Calculated properties

* hexagonal zirconium(II) oxide, Rh_Zr (6-fold site), site fraction 1/18: HSE06 hybrid DFT substitution energy 5.19 eV
* GaN2Zr3 (P63/mmc): HSE06 hybrid DFT D(E) averaged from about 0.4 eV below to about 0.4 eV above EF 0.350 states/eV per atom
* NiRh3Zn4 (P4/mmm): PET-OMat-S (machine-learned potential) elastic stiffness coefficient c44 96.54 GPa, νH 0.314
* BiLaO6PbSn (R3): mBJ computed VBM–CBM gap 3.01 eV
* Cu4LaO8Y (I-4): HSE06 hybrid DFT computed VBM–CBM gap 0.00 eV
* I2PdSe6 (P-1), sheet, 1 layer thick: HSE06+D3 average nearest-neighbor distance 2.408 Å, height difference Δz between the highest and lowest atoms 4.223 Å, cell parameter a 4.734 Å, lattice parameter b 8.572 Å
* Cd4O8TiZr (P2221): DFT (PBEsol) heat of formation -2.03 eV/atom
* CaTi2O4-type magnesium aluminum oxide, Se_Al, site fraction 1/12: SCAN+rVV10 (remark: doubtful: it includes the strain energy of another functional's geometry) substitution energy 10.14 eV
* BCuSSe (Cc), (010) surface, d_slab = 7.2 Å: HSE06 hybrid DFT ionization potential (IP) 5.82 eV
* Ga4P3As (Pm), S substituting for P (site 5 of 6), 1 in 12: HSE06 hybrid DFT computed largest Eg near the Fermi energy 1.366 eV, computed energy gap between occupied and unoccupied states 0.000 eV [expt.: GaP0.75As0.25 (alloy, F-43m): band gap = 2.12 eV (300 K, indirect, single-crystal epitaxial film, optical measurement)]
* Pt3Pd5 (R-3m), neutral Pt-on-Pd antisite (site 1 of 3), 32-atom cell, Pt-rich: r²SCAN+SOC (remark: doubtful: it includes the strain energy of another functional's geometry) formation enthalpy -0.05 eV
* AlIS (Pmn21): PET-OMat-S+D3(BJ) (machine-learned potential) VRH shear modulus G 12.82 GPa, Young's modulus (Voigt–Reuss–Hill average) 31.09 GPa, νH 0.213